DFT results

transition-state theory on RPBE//r2SCAN+rVV10 predicts that the etch step (*O)2SiF2 + H(g) → (*O)SiHF2 + *O• (H• breaking the Si-O back bond, from the Si side; once the site has reacted with 1 HF) on noncrystalline SiO2 surface with 4.1 OH per 100 Å² (1.45 nm² cell, site where one silicon atom initially has bonds of 1.57 and 1.58 Å to fluorine and 1.60 and 1.61 Å to oxygen and loses the 1.61 Å bond) (remark: r2SCAN+rVV10 missed its lab check on barriers; a lower path may exist; one patch of a glass that a learned potential made; one site of one small amorphous model; semilocal DFT tends to lower or remove radicals' barriers; the saddle may be that of another motion; the surface is metastable, as it has a lower form; this method's largest rise lies between other states) has a log₁₀ of the barrier-crossing rate (s⁻¹ per free site) from the gas phase at 25 °C and 1 Torr of -27.4, a log₁₀ of the barrier-crossing rate (s⁻¹ per free site) from the gas phase at 250 °C and 1 Torr of -13.5 and a log₁₀ of the barrier-crossing rate (s⁻¹ per free site) from the gas phase at 600 °C and 1 Torr of -6.1.